Computed values

Crystal & Space group & Case & Method & Remark & Result \\
\hline
4H-SiC & - & Si–Ti complex (Si$_{\mathrm{C}}$–Ti$_{\mathrm{Si}}$) & HSE06 & shallow levels aren't counted & highest stable charge 3 e; lowest stable charge -1 e \\
monoclinic HfO$_2$ & - & F–Mg complex (F$_{\mathrm{O}}$–Mg$_{\mathrm{Hf}}$) & HSE06 & the host may rearrange around F_O–Mg_Hf(+1); shallow levels aren't counted & highest stable charge 1 e \\
beta-Ga$_2$O$_3$ & - & S–Si complex (S$_{\mathrm{O}}$–Si$_{\mathrm{Ga}}$) & HSE06 & S_O–Si_Ga(+7) may not be converged; the host may rearrange around S_O–Si_Ga(+7); shallow levels aren't counted & highest stable charge 7 e \\
Si-I & - & N–O complex (N$_{\mathrm{Si}}$–O$_{\mathrm{i}}$) & HSE06 & shallow levels aren't counted & highest stable charge 1 e; lowest stable charge -1 e \\
wurtzite GaN & No. 186 & Cd–P complex (Cd$_{\mathrm{Ga}}$–P$_{\mathrm{N}}$) & HSE06 & Cd_Ga–P_N(+5) can rearrange into a lower defect; Cd_Ga–P_N(+5) may not be converged; Cd_Ga–P_N can rearrange into a lower defect; shallow levels aren't counted & highest stable charge 5 e \\